* ordered Zr₀.₅Ti₀.₅Se₀.₅Te₁.₅ (space group Pm, monoclinic), Al substituting for Ti, 1 of 4 replaced: HSE06+D3(BJ) (remark: doubtful: the average over energy may be far from the value at the Fermi level itself, and can even change the other way) density of states within about 0.4 eV of the Fermi energy 0.179 states/eV per atom
* In2AlSb3 (space group Pmmn), (010) surface, 11.7 Å film: DFT (PBEsol) average nearest-neighbor distance 2.890 Å, z_max − z_min of the slab's atomic positions 9.293 Å, shortest interatomic contact 2.757 Å
* Y5GaAl4 (space group P4/mmm): DFT (PBEsol) softest optical mode frequency at q = 0 (negative if unstable) 67.02 cm^-1
* A15 V₃Pd, Ru substituting for vanadium, 1 of 24 replaced: HSE06 hybrid DFT density of states within about 0.4 eV of the Fermi energy 0.803 states/eV per atom